DFT results

Crystal & Symmetry & System & Theory & Remark & Result \\
\hline
Cd5MgS3Se3 & P3m1, No. 156 & -1.5% biaxial strain in the (0001) plane & DFT-PBE & - & strain along the (0001) plane normal 1.279 % \\
L12 ScAl3 & Pm-3m & - & DFT-PBEsol & - & volume 17 Å^3/atom \\
ordered Na0.75Li0.25AlO2 & C2, No. 5 & - & MACE-MPA-0 (machine-learned potential) & - & ΔHf -2.7 eV atom⁻¹ \\
ordered Ga0.5Al0.5As0.5Sb0.5 & P3m1, No. 156 & +3.6% uniaxial strain along [1-100] & PET-MAD-S 1.6 (machine-learned potential) & without LO-TO splitting & highest Γ-point phonon frequency 351 cm⁻¹ \\
Ta3HfSi4 & Pmmm, No. 47 & - & DFT-PBEsol & - & length of lattice vector a 3.598 Å; b-axis length 4.652 Å; unit-cell edge length c 7.534 Å; ρ 10.98 g/cm^3; average nearest-neighbor distance 2.596 Å; shortest Hf–X distance (X in the first shell) 2.629 Å \\
hafnium orthosilicate & P-4m2, No. 115 & on the lattice of HfTiO4 & DFT-PBE & - & average nearest-neighbor distance 1.948 Å; Si-site bond length averaged over the 4 nearest neighbours 1.911 Å \\
ordered Co2Hf0.5Zr0.5Si2 & C2/m, No. 12 & -1% biaxial strain in the (010) plane & DFT (r2SCAN) & - & D(E) averaged from about 0.2 eV below to about 0.2 eV above EF 0.443 states/eV per atom; E_strain 3.250 meV atom⁻¹; avg. in-plane stress (+ = tension) -3.997 GPa \\
Fe2Hf & Fd-3m, No. 227 & spins ferromagnetic & DFT-PBE & doubtful: it includes the strain energy of another functional's geometry & ΔHf -0.3 eV atom⁻¹ \\